Simulation summary

[DFT-PBE] Fe7Co (Im-3m), -1% [110] uniaxial strain: electronic DOS in a window of about ±0.2 eV centered on the Fermi energy = 0.748 states/eV per atom, degree of spin polarisation around E_F = 25.71 %, highest spin moment of any atom = 2.441 Bohr magnetons, energy relative to the unstrained structure = 0.953 meV per atom, applied uniaxial stress (σ > 0 for tension) = -2.375 GPa